First-principles data

Pb₂Y₂O₇ (space group Fd3̄m, cubic) by r2SCAN -> volume 13.8 Å^3/atom
CdGa4Sb4Se (space group Cm), (010) surface by r2SCAN -> surface energy 0.52 J/m^2
Cu2HgSiTe2S2 (space group C2), temperature: 300, mass of: Hg, mass: 65.4 by Boltzmann equation in r2SCAN, with Hg's mass set to 65.4 -> share of κ_lat due to interband phonon tunnelling at 300 K (r2SCAN, Boltzmann equation, mass substitution on one element) 4.22 %, relative weight of four-phonon processes in the scattering of heat-conducting phonons at 300 K after changing the mass of one atomic species (r2SCAN Boltzmann transport) 21.4 %, κ-weighted median phonon MFP at 300 K with mass substitution on one element (Boltzmann transport, r2SCAN meta-GGA) 85.5 nm, lattice thermal conductivity along the a axis at 300 K from the Boltzmann transport equation in r2SCAN with the atomic mass of one element changed 2.07 W/m·K, r2SCAN lattice thermal conductivity κ_lat in the b direction at 300 K from the Boltzmann transport equation with one element's mass altered 2.48 W/m·K, c-axis lattice thermal conductivity at 300 K from the Boltzmann transport equation in r2SCAN with the atomic mass of one element altered 2.43 W/m·K
RbCaSb (space group P4/nmm, tetragonal) by rev-vdW-DF2 -> ρ_calc 3.42 g/cc, decomposition energy (negative if stable) -72 meV/atom
Ruddlesden–Popper Ba₃Sn₂O₇ by r2SCAN+rVV10 -> bulk modulus K 131 GPa
LaZrSbO₆(210) slab (space group Pna2₁, orthorhombic) by r2SCAN -> ionization potential (IP) 5.65 eV
Ca₃BN₃ (space group P4/mmm, tetragonal) by r2SCAN -> high-frequency dielectric constant 4.89, wavenumber of the lowest optical phonon at the Γ point 109 cm^-1, highest optical phonon frequency for q → 0 including the nonanalytic term 1774 cm^-1, lowest polar phonon frequency 177 cm^-1, static birefringence 0.182
Mg₇SiN₆ (space group Ibam, orthorhombic) by r2SCAN -> a-axis lattice thermal conductivity at 300 K (r2SCAN, phonon BTE) 9.10 W/m·K, BTE-calculated b-direction phonon thermal conductivity κph at 300 K in r2SCAN 9.26 W/m·K, lattice thermal conductivity along [001] at 300 K obtained by solving the BTE with r2SCAN force constants 7.38 W/m·K, mean free path above which phonons carry half of the heat at 300 K (Boltzmann transport, r²SCAN) 54.8 nm, average LTC at 300 K excluding isotope scattering, from r2SCAN Boltzmann transport calculations 8.68 W/m·K, τ_4ph⁻¹/τ_tot⁻¹ for heat-carrying modes (r2SCAN-BTE, T = 300 K) 6.4 %
CaZn₂Ge₂(112) slab (space group I4/mmm, tetragonal) by r2SCAN -> vacuum work function 4.17 eV
SrSn₂O₃ (space group Pcca, orthorhombic) by HSE06 -> calculated direct gap Eg^dir 3.00 eV
AgCdAlTe₃ (space group I4̄2d, tetragonal) by DD-RSH-CAM with spin-orbit coupling -> calculated electronic band gap 1.89 eV
Pr₂NI (space group P6₃/mmc, hexagonal) by r2SCAN -> volume 24.5 Å^3/atom